Within PBE, HfZrO₄ (001) (P2₁) (10.6 Å thick layer) is found to have an ionization potential (IP) of 4.6 eV.